When a surface Mo atom (bonded to 10 Mo, and to F of the adsorbate; 0.1 Å above the adsorbate-free surface's top heavy atom) beside intact adsorbed HF on bare Mo(110) (coverage 0.89 per nm²) is calculated with r²SCAN+rVV10 (remark: at best metastable, as a reacted form is lower), the smallest bonded Mo–Mo distance is 2.69 Å, the upper end of the Mo–Mo bond-length range is 3.17 Å and the Mo(surface)-F(adsorbate) bond distance is 2.40 Å.